Computed values

r2SCAN on HSE06 geometries run on wurtzite AlN (P63mc), Si on Al's site next to Y on Al's site, charge 0, spin 1/2, about C1 symmetry, nucleus: Al with 4 N at 1.88 to 1.90 Å, 3.12 Å from the atom with the most spin finished: e²qQ/h of ²⁷Al = -2.23 MHz, spin-up minus spin-down electron count in the atom's Voronoi cell = 0.018 electrons